DFT results

substrate-free Hf0.5Zr0.5O2 film 8 cation layers thick, cut parallel to the (010) plane of the monoclinic P21/c crystal, Hf and Zr ordered on alternating planes, unpassivated by r2SCAN+rVV10 (remark: not checked against measurements) => surface stress along the cell's 5.11 Å edge (positive if tensile) 0.91 N/m, surface stress perpendicular to the cell's 5.11 Å edge (positive if tensile) 4.66 N/m, magnitude of the shear surface stress along the cell's 5.11 Å edge 0.37 N/m